Computed values

| Compound | System | Theory | Remark | Result |
|---|---|---|---|---|
| bare Si0.5Ge0.5(001)-2×1 surface | reaction SiH4(g) → SiH3* + H* (dissociative adsorption) at the two atoms of one dimer (bare Si and bare Si), 2.46 nm² surface cell | transition-state theory on rev-vdW-DF2//r2SCAN+rVV10 | r2SCAN+rVV10 missed its lab check on barriers; one random arrangement of the alloy | log10(k/s⁻¹) from the adsorbed state at 800 °C 10.1; log10(k/s⁻¹) from the adsorbed state at 1000 °C 10.4 |
| clean Si(001)-2x1, rebonded SB-stepped | reaction SiH3CH3(g) → SiH2CH3* + H* (dissociative adsorption) at two neighbouring rebonded atoms at a step's foot (bare Si and bare Si), 4.73 nm² surface cell | transition-state theory on rev-vdW-DF2//r2SCAN+rVV10 | r2SCAN+rVV10 missed its lab check on barriers; other bonds change too; the steps were kept buckled, though a level form with spins is lower in some methods | log10(k/s⁻¹) from the adsorbed state at 400 °C 10.4; log10(k/s⁻¹) from the adsorbed state at 600 °C 10.9; log10(k/s⁻¹) from the adsorbed state at 800 °C 11.2; log10(k/s⁻¹) from the adsorbed state at 1000 °C 11.4 |
| non-crystalline InGaZnO4 with 6.9 surface OH per nm² | reaction O-H* + ZnEt2 → O-ZnEt* + C2H6 (first ligand exchange), 1.16 nm² surface cell | transition-state theory on HSE06-D3(BJ)//r2SCAN+rVV10 | r2SCAN+rVV10 missed its lab check on barriers; one patch of a glass that a learned potential made | log10(k/s⁻¹) from the adsorbed state at 100 °C 6.1; log10(k/s⁻¹) from the adsorbed state at 200 °C 7.5; log10(k/s⁻¹) from the adsorbed state at 300 °C 8.4; log10(k/s⁻¹) from the adsorbed state at 400 °C 9.1 |
| clean Si(001)-2×1 | reaction As (second layer) + Si (top layer) → As (top layer) + Si (second layer) (direct exchange between the top two layers; the two bonded atoms swap places directly, with no adatom or vacancy to help), 2.36 nm² cell | transition-state theory on RPBE//r2SCAN+rVV10 | not checked against measurements; a bare dimer is flat rather than buckled in some state | decadic logarithm of the kinetic constant for passing over the barrier, k in s⁻¹, at 400 °C 5.6; decadic logarithm of the kinetic constant for passing over the barrier, k in s⁻¹, at 600 °C 7.4; decadic logarithm of the kinetic constant for passing over the barrier, k in s⁻¹, at 800 °C 8.5; decadic logarithm of the kinetic constant for passing over the barrier, k in s⁻¹, at 1000 °C 9.2 |